Simulation summary

compound & theory & minimum bond length from adsorbed-species carbon to surface scandium [Å] & minimum bond length from adsorbed-species hydrogen to surface scandium [Å] & minimum bond length from adsorbed-species nitrogen to surface silicon [Å] & minimum bond length from adsorbed-species nitrogen to surface scandium [Å] & longest intra-adsorbate C-H bond length [Å] & C–N bond length in the adsorbate [Å] \\
\hline
CH3N adsorbed on Sc/Si-terminated ScSi(010) (axes c < a < b) & rev-vdW-DF2 & 2.67 & 2.28 & 1.91 & 2.13 & 1.14 & 1.44 \\